First-principles data

When V2CrRu [P4/mmm] is calculated with DFT-r2SCAN, the net moment is 0.01 μB/atom.

We ran DFT-r2SCAN on NbMnPd2 [P4/mmm] and found that its net moment is 0.46 μB/atom.

We ran r²SCAN+U on InCrF4 [C2/c] and found that its net moment is 0.00 μB/atom.

When SrNi3 [R-3m] is calculated with DFT-r2SCAN, the net moment is 0.22 μB/atom.

We ran r²SCAN+U on Fe3OF5 [Cmmm] and found that its net moment is 0.00 μB/atom.

When Mn2Te3 [C2/m] is calculated with r²SCAN+rVV10, the net moment is 1.60 μB/atom.

We ran r²SCAN+U+rVV10 on Co3TeO8 [C2/c] and found that its net moment is 0.08 μB/atom.

We ran r²SCAN+U on Cu9Ta16O48 [Fmmm] and found that its net moment is 0.10 μB/atom.

We ran DFT-r2SCAN on BaSr2BiO6 [P2_1/c] and found that its net moment is 0.10 μB/atom.

When C6H8FeKN3O10 [P2/c] is calculated with r²SCAN+U+rVV10, the net moment is 0.00 μB/atom.

We ran r²SCAN+rVV10 on Na2Cr2TiTe6 [C2/m] and found that its net moment is 0.55 μB/atom.

When Ba2GdPuO6 [Fm-3m] is calculated with r²SCAN+U, the net moment is 0.00 μB/atom.

When Y3SnCN [P-3m1] is calculated with DFT-r2SCAN, the net moment is 0.04 μB/atom.

We ran r²SCAN+rVV10 on FeAt2 [Ibam] and found that its net moment is 0.00 μB/atom.

When VMoAs4 [Cm] is calculated with DFT-r2SCAN, the net moment is 0.12 μB/atom.

We ran r²SCAN+rVV10 on Ba2AuUS5 [Cmc21] and found that its net moment is 0.15 μB/atom.

When NaSn2VBr8 [P2/m] is calculated with r²SCAN+U+rVV10, the net moment is 0.00 μB/atom.

When VNi3Ir [Cm] is calculated with DFT-r2SCAN, the net moment is 0.31 μB/atom.

We ran r²SCAN+U on KNaV4O9·2H2O [C2/c] and found that its net moment is 0.00 μB/atom.

We ran DFT-r2SCAN on Ba6SrIr [C2/c] and found that its net moment is 0.11 μB/atom.

When Sc2CrRh5B2 [P4/mbm] is calculated with DFT-r2SCAN, the net moment is 0.00 μB/atom.

We ran r²SCAN+U on Sr4CuMn2O9 [P1] and found that its net moment is 0.06 μB/atom.

When MnRh6SiAs3 [P-6m2] is calculated with DFT-r2SCAN, the net moment is 0.43 μB/atom.

When LiAg5F8 [C2] is calculated with DFT-r2SCAN, the net moment is 0.00 μB/atom.

When Sc4GaSbO [Cmcm] is calculated with DFT-r2SCAN, the net moment is 0.20 μB/atom.

When Ti5Ni4Ir [P4/mmm] is calculated with DFT-r2SCAN, the net moment is 0.00 μB/atom.

When Ag2NpBr5 [P1] is calculated with r²SCAN+rVV10, the net moment is 0.50 μB/atom.

When Fr2NpO3 [Cmc2_1] is calculated with r²SCAN+U, the net moment is 0.50 μB/atom.

When K3Fe2Cl8 [P-1] is calculated with r²SCAN+U+rVV10, the net moment is 0.00 μB/atom.

We ran DFT-r2SCAN on YCo2CP [Cmcm] and found that its net moment is 0.00 μB/atom.

When TiIn2 [P4/mmm] is calculated with DFT-r2SCAN, the net moment is 0.40 μB/atom.

When CeMg2Si2 [P4/mmm] is calculated with DFT-r2SCAN, the net moment is 0.00 μB/atom.